First-principles data

orthorhombic tridymite (SiO₂) (space group C222₁, #20), -1% biaxial strain parallel to (001); HSE06@PBE; calculated bandgap energy: 7.29 eV [experiment: unstrained SiO2 (phase not stated): band gap 9.0 eV (indirect)]
C (space group Fd3̄m, #227), (111) in-plane biaxial strain of +1.5%, no out-of-plane cell relaxation; GW (G₀W₀@PBE); calculated bandgap energy: 5.29 eV [experiment: C (diamond, Fd-3m): band gap 5.47 eV (undoped)]